{"formula": "Ga3AlAs3Sb", "sg": "R3m", "xc": "DFT-LDA", "lowest optical-branch frequency at the BZ center (negative for an imaginary mode) [cm^-1]": 42.10}
{"formula": "PdCuSbO", "sg": "P4/nmm", "xc": "r2SCAN meta-GGA", "lowest optical-branch frequency at the BZ center (negative for an imaginary mode) [cm^-1]": 20.83}
{"formula": "SrAuIn2Ge", "sg": "I4mm", "case": "+0.5% uniaxial strain along [110]", "xc": "HSE06 hybrid DFT", "lowest optical-branch frequency at the BZ center (negative for an imaginary mode) [cm^-1]": 56.30}
{"formula": "YScInGa", "sg": "F-43m", "xc": "DFT (PBEsol)", "lowest optical-branch frequency at the BZ center (negative for an imaginary mode) [cm^-1]": 137.6}